First-principles data

Calculations on BaZnGa (P4/nmm) with optB88-vdW yield a computed band gap of 0.0 eV.
With HSE06, we obtain for Y2HfP3 (I4/mmm) a density of states within about 0.2 eV of the Fermi level of 0.215 states/eV per atom.
Calculations on CsRbLi4Br6 (C2/m) with PBEsol yield a static dielectric constant of 12.
With MS2, we obtain for Li2CaI4 (C2/m) a computed smallest direct gap of 4.563 eV.
With SevenNet-0 (machine-learned potential), we obtain for ScRhZn4 (F-43m) a volume of 15 Å³/atom.
With PBEsol+SOC, we obtain for MgRuAl (Pmmm) a net magnetic moment of 0.1 μB/atom.
Calculations on In4Al2N5As (P3m1) with r2SCAN yield a volume of 16 Å³/atom.
With HSE06, we obtain for L12 TiNi3 (Pm-3m) an elastic constant C44 of 128.7 GPa, a Poisson's ratio (Hill average) of 0.287, a longitudinal speed of sound in a polycrystal of 6.555 km/s, a transverse speed of sound in a polycrystal of 3.580 km/s and an elastic Debye temperature of 529.2 K.